the reaction WH2Cp2(g) + 20 O3(g) → W(s) + 10 CO2(g) + 6 H2(g) + 20 O2(g) by CCSD(T) with measured sublimation enthalpies → heat of reaction at 298 K (ΔH) -74.47 eV
reaction Cu(hfac)(vtms)(g) + 3/2 (CH3)3CNH2(g) → Cu(s) + 1/2 Hhfac(g) + vtms(g) + 3/2 CH3C(CH2)CH3(g) + 3/2 HCN(g) + CO(g) + 3 HF(g), Hhfac: hexafluoroacetylacetone (enol), hfac: hexafluoroacetylacetonate, vtms: vinyltrimethylsilane, SiC5H12 by CCSD(T) with measured sublimation enthalpies → heat of reaction at 298 K (ΔH) 2.69 eV